Within DFT-PBEsol, NiSiV (F-43m) is found to have a DOS near EF (about ±0.2 eV) of 1.325 states/eV per atom, a mean magnitude of the group velocity on the Fermi surface of 1.431 10⁵ m/s, a spin polarisation of the electronic states near the Fermi level of 78.63 % and a largest single-site spin moment (m_max) of 0.728 Bohr magnetons. AuLuOsY (F-43m) was studied in DFT-PBE, where its DOS near EF (about ±0.2 eV) equals 0.516 states/eV per atom and its mean magnitude of the group velocity on the Fermi surface equals 6.477 10⁵ m/s. Within DFT-PBE, B2 AlPt is found to have a DOS near EF (about ±0.2 eV) of 0.340 states/eV per atom and a mean magnitude of the group velocity on the Fermi surface of 9.362 10⁵ m/s. Within DFT-PBEsol, AgInO2 (P3m1) is found to have a DOS near EF (about ±0.2 eV) of 0.404 states/eV per atom and a mean magnitude of the group velocity on the Fermi surface of 1.318 10⁵ m/s. Within DFT (LDA), CoGeNiSi (P21) (-1.5% isotropic strain within the (010) plane) is found to have a DOS near EF (about ±0.2 eV) of 0.480 states/eV per atom. Within DFT (r2SCAN), Sr2RuFeO6 (P4/mmm) is found to have a DOS near EF (about ±0.2 eV) of 0.217 states/eV per atom and a largest single-site spin moment (m_max) of 3.265 Bohr magnetons. CoCu (Pm-3m) was studied in DFT (r2SCAN), where its DOS near EF (about ±0.2 eV) equals 0.825 states/eV per atom, its mean magnitude of the group velocity on the Fermi surface equals 3.622 10⁵ m/s, its spin polarisation of the electronic states near the Fermi level equals -65.60 % and its largest single-site spin moment (m_max) equals 1.885 Bohr magnetons. Within PW91, Au2O4PbSn (P-3m1) (P = 10 GPa) is found to have a DOS near EF (about ±0.2 eV) of 0.333 states/eV per atom. Within DFT-PBE, Ni3Pt (Pmmm) is found to have a DOS near EF (about ±0.2 eV) of 1.594 states/eV per atom, a mean magnitude of the group velocity on the Fermi surface of 2.237 10⁵ m/s, a spin polarisation of the electronic states near the Fermi level of -73.18 %, a largest single-site spin moment (m_max) of 0.703 Bohr magnetons, a direction-averaged Drude plasma frequency of 6.041 eV and a mean ρ0 × λ over crystal directions of 5.385 10⁻¹⁶ Ω m². Within DFT (LDA), Ag2La (P6/mmm) is found to have a DOS near EF (about ±0.2 eV) of 0.831 states/eV per atom and a mean magnitude of the group velocity on the Fermi surface of 4.289 10⁵ m/s. Within DFT (LDA), Cu2Pt (C2/m) (+1% isotropic strain within the (001) plane) is found to have a DOS near EF (about ±0.2 eV) of 0.410 states/eV per atom, an energy relative to the unstrained structure of 2.438 meV per atom and a mean in-plane stress σ∥ (positive = tensile) of 3.066 GPa. Within DFT-PBEsol, a 2D sheet of MoSSe3Sn is found to have a DOS near EF (about ±0.2 eV) of 0.452 states/eV per atom.